First-principles data

DFT-PBEsol run on L12 Ru₃Nb finished: electrical resistivity at 300 K = 12.2 micro-ohm cm